DFT results

r2SCAN run on Ca6Co(CN2)2N3 (P21212) finished: one-dimensional rms displacement of Ca atoms at 298 K = 0.089 Å, one-dimensional rms displacement of Co atoms at 298 K = 0.082 Å, one-dimensional rms displacement of C atoms at 298 K = 0.093 Å, one-dimensional rms displacement of N atoms at 298 K = 0.102 Å
r2SCAN+U run on PrCrTeO6 (P-31c) finished: one-dimensional rms displacement of Pr atoms at 298 K = 0.075 Å, one-dimensional rms displacement of Cr atoms at 298 K = 0.063 Å, one-dimensional rms displacement of Te atoms at 298 K = 0.058 Å, one-dimensional rms displacement of O atoms at 298 K = 0.083 Å
r2SCAN run on V5Ge3B (P63/mcm) finished: one-dimensional rms displacement of V atoms at 298 K = 0.059 Å, one-dimensional rms displacement of Ge atoms at 298 K = 0.060 Å, one-dimensional rms displacement of B atoms at 298 K = 0.076 Å
r2SCAN run on AgInZrS4 (Imma) finished: one-dimensional rms displacement of Ag atoms at 298 K = 0.137 Å, one-dimensional rms displacement of In atoms at 298 K = 0.126 Å, one-dimensional rms displacement of Zr atoms at 298 K = 0.124 Å, one-dimensional rms displacement of S atoms at 298 K = 0.106 Å
r2SCAN run on Ba3La4O9 (R3) finished: one-dimensional rms displacement of Ba atoms at 298 K = 0.120 Å, one-dimensional rms displacement of La atoms at 298 K = 0.086 Å, one-dimensional rms displacement of O atoms at 298 K = 0.134 Å
r2SCAN run on SrCaAl2Si2N6 (P1) finished: one-dimensional rms displacement of Sr atoms at 298 K = 0.075 Å, one-dimensional rms displacement of Ca atoms at 298 K = 0.086 Å, one-dimensional rms displacement of Al atoms at 298 K = 0.058 Å, one-dimensional rms displacement of Si atoms at 298 K = 0.054 Å, one-dimensional rms displacement of N atoms at 298 K = 0.070 Å
r2SCAN+U run on GdTiO3 (Pnma) finished: one-dimensional rms displacement of Gd atoms at 298 K = 0.069 Å, one-dimensional rms displacement of Ti atoms at 298 K = 0.060 Å, one-dimensional rms displacement of O atoms at 298 K = 0.078 Å
r2SCAN run on KYW2O8 (C2/c) finished: one-dimensional rms displacement of K atoms at 298 K = 0.122 Å, one-dimensional rms displacement of Y atoms at 298 K = 0.071 Å, one-dimensional rms displacement of W atoms at 298 K = 0.064 Å, one-dimensional rms displacement of O atoms at 298 K = 0.090 Å
r2SCAN run on trivanadium tetrasulfide (P63/m) finished: one-dimensional rms displacement of V atoms at 298 K = 0.082 Å, one-dimensional rms displacement of S atoms at 298 K = 0.079 Å
r2SCAN+U run on MnSnTeO6 (P-31c) finished: one-dimensional rms displacement of Mn atoms at 298 K = 0.084 Å, one-dimensional rms displacement of Sn atoms at 298 K = 0.067 Å, one-dimensional rms displacement of Te atoms at 298 K = 0.059 Å, one-dimensional rms displacement of O atoms at 298 K = 0.079 Å
r2SCAN run on calcite-type scandium borate finished: one-dimensional rms displacement of Sc atoms at 298 K = 0.066 Å, one-dimensional rms displacement of B atoms at 298 K = 0.068 Å, one-dimensional rms displacement of O atoms at 298 K = 0.076 Å
r2SCAN run on Ti3NiAl2N (Fd-3m) finished: one-dimensional rms displacement of Ti atoms at 298 K = 0.060 Å, one-dimensional rms displacement of Ni atoms at 298 K = 0.067 Å, one-dimensional rms displacement of Al atoms at 298 K = 0.063 Å, one-dimensional rms displacement of N atoms at 298 K = 0.063 Å
r2SCAN run on enargite Cu3AsS4 finished: one-dimensional rms displacement of Cu atoms at 298 K = 0.117 Å, one-dimensional rms displacement of As atoms at 298 K = 0.082 Å, one-dimensional rms displacement of S atoms at 298 K = 0.093 Å
r2SCAN run on Cu2FeSiS4 (Pmn21) finished: one-dimensional rms displacement of Cu atoms at 298 K = 0.117 Å, one-dimensional rms displacement of Fe atoms at 298 K = 0.103 Å, one-dimensional rms displacement of Si atoms at 298 K = 0.084 Å, one-dimensional rms displacement of S atoms at 298 K = 0.091 Å
r2SCAN run on W2O3(PO4)2 (Pnma) finished: one-dimensional rms displacement of W atoms at 298 K = 0.068 Å, one-dimensional rms displacement of P atoms at 298 K = 0.072 Å, one-dimensional rms displacement of O atoms at 298 K = 0.101 Å
r2SCAN run on Ac2BiIrO8 (P-1) finished: one-dimensional rms displacement of Bi atoms at 298 K = 0.070 Å, one-dimensional rms displacement of Ac atoms at 298 K = 0.078 Å, one-dimensional rms displacement of Ir atoms at 298 K = 0.065 Å, one-dimensional rms displacement of O atoms at 298 K = 0.095 Å
r2SCAN run on BaLaAgO3 (P21/m) finished: one-dimensional rms displacement of Ag atoms at 298 K = 0.138 Å, one-dimensional rms displacement of Ba atoms at 298 K = 0.124 Å, one-dimensional rms displacement of La atoms at 298 K = 0.095 Å, one-dimensional rms displacement of O atoms at 298 K = 0.115 Å
r2SCAN run on NiPdGe (P4/nmm) finished: one-dimensional rms displacement of Ni atoms at 298 K = 0.074 Å, one-dimensional rms displacement of Pd atoms at 298 K = 0.085 Å, one-dimensional rms displacement of Ge atoms at 298 K = 0.074 Å
r2SCAN run on Y4FeGa12 (Im-3m) finished: one-dimensional rms displacement of Y atoms at 298 K = 0.080 Å, one-dimensional rms displacement of Fe atoms at 298 K = 0.082 Å, one-dimensional rms displacement of Ga atoms at 298 K = 0.091 Å
r2SCAN run on B11 ZrAg (P4/nmm) finished: one-dimensional rms displacement of Zr atoms at 298 K = 0.075 Å, one-dimensional rms displacement of Ag atoms at 298 K = 0.091 Å
r2SCAN run on SrSbAsO6 (P312) finished: one-dimensional rms displacement of Sr atoms at 298 K = 0.085 Å, one-dimensional rms displacement of Sb atoms at 298 K = 0.065 Å, one-dimensional rms displacement of As atoms at 298 K = 0.065 Å, one-dimensional rms displacement of O atoms at 298 K = 0.084 Å
r2SCAN run on wurtzite-kesterite Ag2ZnSiS4 finished: one-dimensional rms displacement of Ag atoms at 298 K = 0.167 Å, one-dimensional rms displacement of Zn atoms at 298 K = 0.121 Å, one-dimensional rms displacement of Si atoms at 298 K = 0.096 Å, one-dimensional rms displacement of S atoms at 298 K = 0.114 Å
r2SCAN+rVV10 run on ordered Cd0.25Zn0.75Se (Amm2) finished: one-dimensional rms displacement of Cd atoms at 298 K = 0.132 Å, one-dimensional rms displacement of Zn atoms at 298 K = 0.119 Å, one-dimensional rms displacement of Se atoms at 298 K = 0.106 Å
r2SCAN+rVV10 run on Ag2MnSnTe4 (I-42m) finished: one-dimensional rms displacement of Ag atoms at 298 K = 0.194 Å, one-dimensional rms displacement of Mn atoms at 298 K = 0.149 Å, one-dimensional rms displacement of Sn atoms at 298 K = 0.127 Å, one-dimensional rms displacement of Te atoms at 298 K = 0.145 Å
r2SCAN run on CaFe2O4-type strontium yttrium oxide finished: one-dimensional rms displacement of Sr atoms at 298 K = 0.080 Å, one-dimensional rms displacement of Y atoms at 298 K = 0.065 Å, one-dimensional rms displacement of O atoms at 298 K = 0.082 Å
r2SCAN run on barium gallate (Cmc21) finished: one-dimensional rms displacement of Ba atoms at 298 K = 0.091 Å, one-dimensional rms displacement of Ga atoms at 298 K = 0.078 Å, one-dimensional rms displacement of O atoms at 298 K = 0.104 Å
r2SCAN run on Sc6NbO12 (R-3) finished: one-dimensional rms displacement of Sc atoms at 298 K = 0.082 Å, one-dimensional rms displacement of Nb atoms at 298 K = 0.085 Å, one-dimensional rms displacement of O atoms at 298 K = 0.090 Å
r2SCAN run on AgCu3F7 (P-1) finished: one-dimensional rms displacement of Ag atoms at 298 K = 0.137 Å, one-dimensional rms displacement of Cu atoms at 298 K = 0.117 Å, one-dimensional rms displacement of F atoms at 298 K = 0.128 Å
r2SCAN run on calcite-type zinc carbonate finished: one-dimensional rms displacement of Zn atoms at 298 K = 0.080 Å, one-dimensional rms displacement of C atoms at 298 K = 0.071 Å, one-dimensional rms displacement of O atoms at 298 K = 0.082 Å
r2SCAN+rVV10 run on ordered Ga0.5Al0.5Sb (P-4m2) finished: one-dimensional rms displacement of Ga atoms at 298 K = 0.107 Å, one-dimensional rms displacement of Al atoms at 298 K = 0.105 Å, one-dimensional rms displacement of Sb atoms at 298 K = 0.098 Å
r2SCAN run on rutile MgF2 (P42/mnm) finished: one-dimensional rms displacement of Mg atoms at 298 K = 0.076 Å, one-dimensional rms displacement of F atoms at 298 K = 0.091 Å
r2SCAN run on cubic lithium bismuthide finished: one-dimensional rms displacement of Li atoms at 298 K = 0.178 Å, one-dimensional rms displacement of Bi atoms at 298 K = 0.115 Å